{"formula": "the reactant complex of the gas-phase protolysis WO(CH3O)F3 + CH3OH → WO(CH3O)2F2 + HF", "case": "singlet", "xc": "ωB97X-D3(BJ)", "H-F distance (bond that the reaction forms) [Å]": 2.34, "H-F Mayer bond order (bond that the reaction forms)": 0.00}
{"formula": "Ru(CH₂CHCH₂)₂* + O* → Ru(CH₂CHCH₂)* + CH₂CHCH₂O* on Ru(0001)", "xc": "harmonic transition-state theory on optB88-vdW//rev-vdW-DF2", "remark": "the same calculation in rev-vdW-DF2 missed its lab check on barriers; the saddle is only one stage's, and another may be higher; a lower path, on which other bonds change too, may exist; the barrier may be far too high, as the path may not begin at the reactant's lowest pose; DFT didn't follow the whole path", "log10 of the forward rate constant in s⁻¹ (200 °C, per site at unit coverages)": -10.3, "log10 of the forward rate constant in s⁻¹ (300 °C, per site at unit coverages)": -6.0, "log10 of the forward rate constant in s⁻¹ (400 °C, per site at unit coverages)": -3.0, "log10 of the backward rate constant in s⁻¹ (300 °C, per site at unit coverages)": 0.6}